Computed values

CaMg11Al in C2/m, monoclinic
functional: DFT-r2SCAN
average Bader volume per Ca atom: 17.6 Å3
average Bader volume per Mg atom: 16.3 Å3
average Bader volume per Al atom: 69.4 Å3

Pd7GeSb2 in I4/mmm, tetragonal
functional: DFT-r2SCAN
average Bader volume per Pd atom: 17.3 Å3
average Bader volume per Ge atom: 13.9 Å3
average Bader volume per Sb atom: 19.5 Å3

Ni2PtSn in Fm-3m, cubic
functional: DFT-r2SCAN
average Bader volume per Ni atom: 11.1 Å3
average Bader volume per Pt atom: 18.1 Å3
average Bader volume per Sn atom: 15.0 Å3

RhPdSn6 in C2/m, monoclinic
functional: DFT-r2SCAN
average Bader volume per Rh atom: 20.4 Å3
average Bader volume per Pd atom: 20.3 Å3
average Bader volume per Sn atom: 25.2 Å3

KZrF5 in P-1, triclinic
functional: DFT-r2SCAN
average Bader volume per K atom: 19.0 Å3
average Bader volume per Zr atom: 9.3 Å3
average Bader volume per F atom: 13.4 Å3

Ti4Nb4Ir in I4/mmm
functional: DFT-r2SCAN
average Bader volume per Ti atom: 12.0 Å3
average Bader volume per Nb atom: 19.7 Å3
average Bader volume per Ir atom: 24.6 Å3

Ba5Mg4Zn4 in I4/m, tetragonal
functional: DFT-r2SCAN
average Bader volume per Ba atom: 36.1 Å3
average Bader volume per Mg atom: 16.0 Å3
average Bader volume per Zn atom: 44.5 Å3

Ti2VMo in Fm-3m, cubic
functional: DFT-r2SCAN
average Bader volume per Ti atom: 11.5 Å3
average Bader volume per V atom: 15.6 Å3
average Bader volume per Mo atom: 25.0 Å3